First-principles data

bond-breaking step MoCl<sub>4</sub>* → MoCl<sub>3</sub>* + chlorine adatom on molybdenum (110) with a preadsorbed NH density of 7.1 nm⁻², 1.12 nm² cell / harmonic transition-state theory on RPBE//rev-vdW-DF2 (remark: the layer has a lower arrangement that the search missed; the barrier may be far too high, as the path may not begin at the reactant's lowest pose; the layer rearranges into a higher form than its reference, and a lower one may exist; the search may have missed a lower arrangement of the layer; may be too fast, as any rise to the separated fragments isn't counted) / decadic logarithm of the reactive sticking coefficient at 300 °C in the absence of blocking by the layer 0.0
HCl(ads) → Cl(ads) + H(ads) over Rh(111) at 7.9 nm⁻² CO precoverage, 1.01 nm² cell / harmonic transition-state theory on rev-vdW-DF2 (remark: this method missed its lab check on clean surfaces' barriers; any barrier to entering the layer is left out) / decadic logarithm of the reactive sticking coefficient at 300 °C in the absence of blocking by the layer -1.3
reaction Ru(EtCp)(dmpd)* → Ru(dmpd)* + (EtCp)* on Ru(0001) precovered with 7.5 O per nm², 1.59 nm² cell, dmpd: 2,4-dimethylpentadienyl / harmonic transition-state theory on r2SCAN+rVV10//rev-vdW-DF2 (remark: the same calculation in rev-vdW-DF2 missed its lab check on clean surfaces' barriers; any barrier to entering the layer is left out; DFT didn't follow the whole path; may be too fast, as any rise to the separated fragments isn't counted) / decadic logarithm of the reactive sticking coefficient at 300 °C in the absence of blocking by the layer -3.4